Computed values

According to DFT-r2SCAN, Na4BiInO6 (space group C2) has a calculated minimum direct band gap of 2.15 eV and a calculated band-gap energy (incl. SOC) of 2.10 eV.